{"compound": "F-43m CdS(110)/P-4m2 AlInAs2(100) [zincblende (110)], fit 3", "method": "r2SCAN+rVV10 with HSE06 band edges", "remark": "this method missed its lab check", "valence offset (film less substrate) [eV]": -1.24, "conduction offset (film less substrate) [eV]": -0.53}
{"compound": "Fm-3m Mg2Si(110)/Pnma CaZrO3(100)", "method": "r2SCAN+rVV10 with HSE06 band edges", "valence offset (film less substrate) [eV]": 4.52, "conduction offset (film less substrate) [eV]": -0.57}
{"compound": "Pnma BaCO3(001)/C2/c BiVO4(11-1)", "method": "r2SCAN+rVV10 with HSE06 band edges", "valence offset (film less substrate) [eV]": -0.46, "conduction offset (film less substrate) [eV]": 2.67}
{"compound": "R-3m Ba3V2O8(01-12) on F-43m GaN(110)", "method": "r2SCAN+rVV10 with HSE06 band edges", "valence offset (film less substrate) [eV]": -2.50, "conduction offset (film less substrate) [eV]": -0.16}
{"compound": "Fd-3m Ge(110)/R-3m Ba3V2O8(01-12)", "method": "r2SCAN+rVV10 with HSE06 band edges", "valence offset (film less substrate) [eV]": 4.26, "conduction offset (film less substrate) [eV]": -0.41}
{"compound": "P-3m1 BaMg2Sb2(10-11)/Cmce BaSiN2(010)", "method": "r2SCAN+rVV10 with HSE06 band edges", "valence offset (film less substrate) [eV]": 0.94, "conduction offset (film less substrate) [eV]": -2.03}
{"compound": "I4/mmm Sr2TiO4(001)/P31c Si3N4(10-10)", "method": "r2SCAN+rVV10 with HSE06 band edges", "valence offset (film less substrate) [eV]": -0.62, "conduction offset (film less substrate) [eV]": -3.23}
{"compound": "F-43m ThNiSn(110) on Fm-3m CaF2(110)", "method": "r2SCAN+rVV10 with HSE06 band edges", "valence offset (film less substrate) [eV]": 6.49, "conduction offset (film less substrate) [eV]": -2.77}
{"compound": "Fd-3m CoAl2O4(111)/R-3m RbTmO2(0001)", "method": "r2SCAN+rVV10 with HSE06 band edges", "remark": "4f levels left out", "valence offset (film less substrate) [eV]": -1.98, "conduction offset (film less substrate) [eV]": -2.01}
{"compound": "Pbcn CaNb2O6(110)/P4/nmm CaHCl(001)", "method": "r2SCAN+rVV10 with HSE06 band edges", "valence offset (film less substrate) [eV]": -1.42, "conduction offset (film less substrate) [eV]": -1.06}
{"compound": "I-43d Bi4Si3O12(100)/P4/nmm SnO(001)", "method": "r2SCAN+rVV10 with HSE06 band edges", "valence offset (film less substrate) [eV]": -2.92}
{"compound": "R-3m GeSb2Te4(0001)/Fm-3m CaF2(111)", "method": "r2SCAN+rVV10 with HSE06 band edges", "valence offset (film less substrate) [eV]": 5.05}